| Formula | Theory | Remark | log10 of the desorption rate constant in s⁻¹ at 200 °C | log10 of the desorption rate constant in s⁻¹ at 300 °C | log10 of the desorption rate constant in s⁻¹ at 400 °C |
|---|---|---|---|---|---|
| I* on Si-terminated tetragonal WSi₂(112) | detailed balance with unit sticking on RPBE//rev-vdW-DF2 | the same calculation in rev-vdW-DF2 missed its lab check on binding energies | -10.7 | -6.4 | -3.4 |
| adsorbed Ni(CO)₄ on Ni–Si-terminated NiSi(010) (lattice constants ordered b < a < c) | detailed balance with unit sticking on rev-vdW-DF2 | this method missed its lab check on binding energies | 2.1 | 4.9 | 6.9 |